Computed values

| crystal | space group | theory | net moment [μB/atom] |
|---|---|---|---|
| InScSiO5 | Pnma, #62 | hybrid DFT (HSE06) | 0.00 |
| Al2Ga2Zn3Th6Si7 | P3m1, #156 | DFT (r2SCAN) | 0.00 |
| CuBa10B5N12 | C2/m, #12 | DFT (r2SCAN) | 0.00 |
| GeSiO4 | C2/c | HSEsol | 0.00 |
| Cs3LiSi4 | Pnma | DFT (r2SCAN) | 0.00 |
| Mo2NbCuSe6 | P63/mcm, #193 | r2SCAN+rVV10 | 0.00 |
| InTiNi2 | Pmma, #51 | DFT (r2SCAN) | 0.00 |
| WMoP2N2 | Pmc21 | hybrid DFT (HSE06) | 0.00 |
| CoInGa2B4O12 | R-3, #148 | DFT (r2SCAN) | 0.00 |
| BiPb | Cmcm, #63 | optB86b-vdW | 0.00 |
| chalcopyrite BeGeAs2 | - | DFT (r2SCAN) | 0.00 |
| Ti30N31 | P3m1 | DFT (r2SCAN) | 0.00 |
| Mn12AgSe12At | P1, #1 | hybrid DFT (HSE06) | 0.00 |
| Pt4CsSi4 | I422, #97 | DFT (r2SCAN) | 0.00 |
| Cu2SiS3 | C2, #5 | DFT (r2SCAN) | 0.00 |
| Tl31CuP16O56 | P3, #143 | DFT (r2SCAN) | 0.00 |